DFT results

Ag2PdPt (space group F222, orthorhombic) by r²SCAN -> ρ_calc 13.37 g cm⁻³, average nearest-neighbor distance 2.823 Å, average distance from Pd to its 12 nearest neighbors 2.832 Å, average distance from Pt to its 12 nearest neighbors 2.832 Å
GaO4V (space group C2/m, monoclinic) by HSE06 -> ρ_calc 4.500 g cm⁻³, average nearest-neighbor distance 1.757 Å, a 11.97 Å, lattice parameter b 3.598 Å, length of lattice vector c 6.631 Å, angle between the a and c axes of the conventional cell 107.3 degrees
AlAuZr (space group F-43m, cubic) by r²SCAN -> ρ_calc 8.412 g cm⁻³, average nearest-neighbor distance 2.724 Å, a 6.290 Å, mean bond length between the Zr site and its 4 nearest neighbours 2.724 Å
Ru2GaAl (space group Fm-3m) by r²SCAN -> ρ_calc 9.283 g cm⁻³, average nearest-neighbor distance 2.589 Å, a 5.980 Å, mean bond length between the Ru site and its 8 nearest neighbours 2.589 Å